W at the coincidence interface of Ru(0001) with β-Si3N4(0001), most stable site, one solute atom per 1.58 nm², matched at 25:3 surface cells, rotated by 30°, Si3N4 strained by 2.6% and 2.6% by r2SCAN (remark: an idealized interface, with no sites tried inside the Si3N4) => closest W-N separation at the solute atom 2.06 Å, closest W-Ru separation at the solute atom 2.63 Å, Bader charge of the tungsten solute 1.12 e, Hirshfeld magnetic moment of the W solute 0.00 μ_B, Voronoi cell volume of the W solute 14.4 Å^3